DFT results

SiMe3Cl adsorbed on Si(111), with one Cl on each top Si atom, molecular adsorption, coverage 0.87 nm⁻² by r²SCAN+rVV10 => shortest nonbonded distance from adsorbate H to surface Cl 2.90 Å